DFT results

According to rev-vdW-DF2, the reaction Ti(N(CH3)2)3(Cp)* → Ti(CH3NCH2)(N(CH3)2)2(Cp)* + H* on N/Ti-terminated TiN(100) (remark: the barrier may be too low, as DFT didn't follow the whole path) has a d(C–H) at the transition state for the bond being cleaved of 1.50 Å, an imaginary frequency of the transition state (magnitude, rigid slab) of 1065 cm-1, a Q_ads^TS (Bader, net) of -0.66 e and an E_ZPE(TS) − E_ZPE(IS) of -0.14 eV.
At the rev-vdW-DF2 level, the reaction Sc(Me-amd)Cp2* → Sc(cyclo[CCHCHCHCH])(Me-amd)(Cp)* + H* on Al/Sc-terminated Al3Sc(111) precovered with 2.0 (Cp) per nm² (2.03 nm² cell, Me-amd: N,N'-dimethylacetamidinate) shows a d(C–H) at the transition state for the bond being cleaved of 1.75 Å, an imaginary frequency of the transition state (magnitude, rigid slab) of 694 cm-1, a Q_ads^TS (Bader, net) of -1.07 e and an E_ZPE(TS) − E_ZPE(IS) of -0.20 eV.
At the rev-vdW-DF2 level, the reaction RhCp(CO)2* → Rh(cyclo[CCHCHCHCH])(CO)2* + H* on Rh(211) precovered with 1.7 (Cp) per nm² (1.78 nm² cell) (remark: the layer rearranges into a higher form than its reference, and a lower one may exist; the search may have missed a lower arrangement of the layer; the barrier may be too low, as DFT didn't follow the whole path; DFT didn't follow the whole path; the saddle is mainly another motion than the bond's breaking) shows a d(C–H) at the transition state for the bond being cleaved of 2.26 Å, an imaginary frequency of the transition state (magnitude, rigid slab) of 135 cm-1, a Q_ads^TS (Bader, net) of -0.74 e and an E_ZPE(TS) − E_ZPE(IS) of -0.12 eV.
According to rev-vdW-DF2, the reaction Ru(dmbd)(CO)3* → Ru(CH3C(CH)C(CH2)CH3)(CO)3* + H* on Ru(10-15) precovered with 1.2 dmbd per nm² (1.69 nm² cell, dmbd: 2,3-dimethylbutadiene) has a d(C–H) at the transition state for the bond being cleaved of 1.64 Å, an imaginary frequency of the transition state (magnitude, rigid slab) of 850 cm-1, a Q_ads^TS (Bader, net) of -1.87 e and an E_ZPE(TS) − E_ZPE(IS) of -0.10 eV.